Task: estimate the HSEsol result for PtPdZnGa (P4mm).
Answer: volume 14.0 Å³ per atom

In the lab, BiOF (P4/nmm) at ambient pressure shows a band gap of 3.4 eV.
Task: estimate the DFT (PBEsol) result for rhombohedral bismuth oxyfluoride (R-3m) (at 6 GPa).
Answer: computed smallest direct gap 3.087 eV